Computed values

When the (11-20) face of strontium palladium phosphide (SrPdP) in P63/mmc (4.1 Å slab) is calculated with r2SCAN meta-GGA (remark: doubtful), the N(E) within ~0.2 eV of EF is 0.686 states/eV per atom.

We ran HSE06 hybrid DFT on intermetallic Ta2Nb9(001) in C2/m (18.6 Å slab) and found that its N(E) within ~0.2 eV of EF is 1.064 states/eV per atom.

When the (001) surface of MgRh4Se8 in F-43m (10.4 Å film) is calculated with HSE06 hybrid DFT, the N(E) within ~0.2 eV of EF is 0.424 states/eV per atom.

We ran r2SCAN meta-GGA on TiTa2Se4 in C2/m and found that its N(E) within ~0.2 eV of EF is 0.501 states/eV per atom, its spin polarization near the Fermi level is 42.00 % and its largest on-site spin moment is 1.115 μ_B.

When the (100) face of yttrium tantalum germanide (YTaGe) in P4/nmm (10.0 Å slab) is calculated with HSEsol+SOC, the N(E) within ~0.2 eV of EF is 0.594 states/eV per atom.

We ran HSE06 hybrid DFT on a (010) film of Ca2Pt2Cd (about 9 Å thick) and found that its N(E) within ~0.2 eV of EF is 0.263 states/eV per atom.

When Cd6SSe5(100) in Cmmm (8.4 Å slab) is calculated with MS0, the N(E) within ~0.2 eV of EF is 0.148 states/eV per atom.

When intermetallic MnFe2(001) in Fmmm (11.9 Å slab) is calculated with DFT-LDA, the N(E) within ~0.2 eV of EF is 1.308 states/eV per atom, the spin polarization near the Fermi level is 32.01 % and the largest on-site spin moment is 2.211 μ_B.